Calculated properties

compound  symmetry  functional  real part of the relative permittivity at 633 nm  dielectric loss factor ε″ at 633 nm wavelength
ZnV₅  C2/m, monoclinic  DFT (r2SCAN)  -2.2  26
Ca3Cu8Ag  R3m  DFT (r2SCAN)  -9.0  9.6
Au₈Ag₆Pt  R-3, rhombohedral  DFT (r2SCAN)  -10  9.9
Zn₂AuCu₂Ni₂  C2/m, monoclinic  DFT (r2SCAN)  -5.1  18
In₂Au₃Sr₂  Cmcm, orthorhombic  DFT (r2SCAN)  -5.3  13
SnZn₂Ca₂  Cmmm, orthorhombic  DFT (r2SCAN)  -10  14
BaSrSn3  Cmcm  DFT (r2SCAN)  2.0  12
Zn₄PtNi₃  Pmmm, orthorhombic  DFT (r2SCAN)  -7.0  16
Sn₆ScLi₅  P2/m, monoclinic  DFT (r2SCAN)  -15  23
Sc3Nb2WC6  C2/m  DFT (r2SCAN)  4.3  18
GaIn₃Pt₂Sc₂  Cm, monoclinic  DFT (r2SCAN)  -0.31  20
Ir₆Mg₅Si  Immm, orthorhombic  DFT (r2SCAN)  -0.56  11
IrRu₂YB  P4/mmm, tetragonal  DFT (r2SCAN)  8.8  12
Sr2Pt4InGa3  P-4m2  DFT (r2SCAN)  -9.0  13
PdSrGe  I4₁md, tetragonal  DFT (r2SCAN)  -3.3  11
Al₄RhNiSc₂  Amm2, orthorhombic  DFT (r2SCAN)  -2.2  17